DFT results

At the ωB97M-V//r²SCAN+rVV10 level, the reaction HfCl4 → HfCl3* + Cl* on fluorine-functionalized amorphous Al2O3 at a coverage of 7.2 F/nm² (1.11 nm² cell) (remark: not checked against measurements; one patch of a glass that a learned potential made; the slab has a lower form) shows a ΔE_rxn (separated reactants → adsorbed products) of -1.96 eV.